{"compound": "CsZn4Sb3O12", "space_group": "R3, no. 146", "method": "r²SCAN", "electrons per atom (filled shells, Cs 5p)": 5.9, "band centre from the valence band top (filled shells, Cs 5p) [eV]": -5.65, "electrons per atom (filled shells, Zn 3d)": 9.9, "band centre from the valence band top (filled shells, Zn 3d) [eV]": -4.07, "electrons per atom (filled shells, Sb 5s)": 0.7, "band centre from the valence band top (filled shells, Sb 5s) [eV]": -8.08}
{"compound": "Ga12Al6Sn", "space_group": "R-3m, no. 166", "method": "r²SCAN", "states at the Fermi level per eV per atom of its element (Ga 4s)": 0.088, "states at the Fermi level per eV per atom of its element (Ga 4p)": 0.26, "states at the Fermi level per eV per atom of its element (Al 3p)": 0.19, "states at the Fermi level per eV per atom of its element (Sn 5s)": 0.072, "states at the Fermi level per eV per atom of its element (Sn 5p)": 0.34}
{"compound": "MgAu2Ga3", "space_group": "Immm, no. 71", "method": "r²SCAN", "resistivity times mean free path along worst axis [×10⁻¹⁶ Ω m²]": 24.8}
{"compound": "Ca4Ag3Ga", "space_group": "P4/mmm, no. 123", "method": "r²SCAN", "absorption of a small sphere in water (400 to 700 nm) [μm²/μm³]": 39, "absorption of a small sphere in water (700 to 1350 nm) [μm²/μm³]": 5.9}
{"compound": "Pd8Zn2Si", "space_group": "Immm, no. 71", "method": "r²SCAN", "resistivity times mean free path along worst axis [×10⁻¹⁶ Ω m²]": 18.9}
{"compound": "Mg3RuIr2Sn3", "space_group": "P-62m, no. 189", "method": "r²SCAN", "colour CIELAB (L*)": 76, "colour CIELAB (a*)": -4, "colour CIELAB (b*)": 11, "colour CIELAB (C*)": 11}
{"compound": "Y5Mg4Au", "space_group": "P4/mmm, no. 123", "method": "r²SCAN", "states at the Fermi level [per eV per atom]": 0.78}
{"compound": "Nb2V3Mo2", "space_group": "R-3m, no. 166", "method": "r²SCAN", "formation energy [eV/atom]": -0.04}
{"compound": "Ti2VO2(PO4)2", "space_group": "P2_1/c, no. 14", "method": "r2SCAN+U", "largest spin moment within a sphere [μB]": 2.13, "mean spin splitting in the top 1 eV of filled states [eV]": 0.003, "mean spin splitting in the bottom 1 eV of empty states [eV]": 0.016, "best other order less best altermagnet [meV per magnetic atom]": 0.0}
{"compound": "Sr2EuV2O8", "space_group": "R-3m, no. 166", "method": "r²SCAN", "energy above hull [meV/atom]": 16, "cohesive energy [eV/atom]": 6.02, "density [g/cm³]": 5.10}
{"compound": "Ba3ZrNb4O15", "space_group": "P4bm, no. 100", "method": "r²SCAN", "theoretical least direct gap [eV]": 2.67}
{"compound": "Sc4Cu2AgGa", "space_group": "R-3m, no. 166", "method": "r²SCAN", "absorption of a small sphere in water (400 to 700 nm) [μm²/μm³]": 20, "absorption of a small sphere in water (700 to 1350 nm) [μm²/μm³]": 11}
{"compound": "Ni12IrPt3", "space_group": "P4/mmm, no. 123", "method": "r²SCAN", "states at Fermi level with spin-orbit coupling [per eV per atom]": 1.27, "cohesive energy with spin-orbit coupling [eV/atom]": 4.85}
{"compound": "Cu2Ga", "space_group": "P-62m, no. 189", "method": "r²SCAN", "bulk modulus [GPa]": 138}
{"compound": "Ti3In2Ga", "space_group": "Cmmm, no. 65", "method": "r²SCAN", "log moment slope with log volume": 5.94, "hydrostatic bulk modulus [GPa]": 100}
{"compound": "MgFeIr4Ga2", "space_group": "P4/mmm, no. 123", "method": "r²SCAN", "mean Bader charge (Mg) [e]": 1.63, "mean Bader charge (Fe) [e]": 0.89, "mean Bader charge (Ir) [e]": -1.03, "mean Bader charge (Ga) [e]": 0.80}
{"compound": "Zr10BSb6", "space_group": "P-31m", "method": "r²SCAN", "remark": "metallic, and in good metals electrons carry most of the heat", "bulk over shear modulus": 1.94, "longitudinal sound speed [km/s]": 5.19, "transverse sound speed [km/s]": 2.87, "mean sound speed [km/s]": 3.20, "Debye temperature [K]": 344, "minimum lattice thermal conductivity [W/(m K)]": 0.79}
{"compound": "RaMn2F6", "space_group": "P-31m, no. 162", "method": "r2SCAN+U", "Curie temperature [K]": 8.6, "mean field temperature [K]": 20, "Curie Weiss temperature [K]": 20, "magnon bandwidth [meV]": 4.1, "spin wave stiffness [meV Å²]": 1.7, "exchange stiffness [pJ/m]": 0.04}
{"compound": "BaNi4Si12", "space_group": "Im-3, no. 204", "method": "r²SCAN", "states at the Fermi level per eV per atom of its element (Ba 5d)": 0.32, "states at the Fermi level per eV per atom of its element (Ni 3d)": 0.25, "states at the Fermi level per eV per atom of its element (Si 3p)": 0.35}
{"compound": "SrCuScSeS2", "space_group": "Cmcm, no. 63", "method": "r²SCAN", "electron density of states mass [m_e]": 1.1, "effective density of conduction states at 300 K [per cm³]": 2.7e+19, "distance to the next conduction band [eV]": 0.19, "hole mass [m_e]": 0.77, "hole density of states mass [m_e]": 1.1, "effective density of valence states at 300 K [per cm³]": 2.8e+19}
{"compound": "Pd8Ag2Bi", "space_group": "C2/m, no. 12", "method": "r²SCAN", "interband ε2 (0.5 eV)": 87, "interband ε2 (0.75 eV)": 64, "interband ε2 (1 eV)": 48, "interband ε2 (1.25 eV)": 35, "interband ε2 (1.5 eV)": 29, "interband ε2 (2 eV)": 19}
{"compound": "FrAmS2", "space_group": "R-3m, no. 166", "method": "r2SCAN+rVV10", "interband ε2 (0.5 eV)": 1.7, "interband ε2 (0.75 eV)": 3.7, "interband ε2 (1 eV)": 0.67, "interband ε2 (1.25 eV)": 0.49, "interband ε2 (1.5 eV)": 0.20, "interband ε2 (2 eV)": 1.8}
{"compound": "MgHfZr2", "space_group": "P4/mmm, no. 123", "method": "r²SCAN", "states at the Fermi level [per eV per atom]": 0.96}
{"compound": "Fr2SnCl4", "space_group": "I4/mmm, no. 139", "method": "r2SCAN+rVV10", "mean electron effective mass [m_e]": 0.35}